Calculated properties

With DD-PBE0+SOC, we obtain for barium cadmium fluoride (BaCdF4) [No. 36] a calculated band gap of 8.66 eV.

Calculations on L12 InPt3 [No. 221] with rSCAN yield a calculated band gap of 0.00 eV. When it is measured, the band gap is 0 eV (Cu3Au type, a metal, no gap).

Calculations on Cd2Hg2Se3Te [No. 6] (+0.75% (100) biaxial strain) with Stillinger-Weber (force field) yield an energy relative to the unstrained cell of 0.932 meV/atom and a mean in-plane stress, positive in tension of 0.679 GPa.

Calculations on strontium titanium lead oxide (Sr2TiPbO6) [No. 225] with HSE yield an electron effective mass of 0.37 m_e.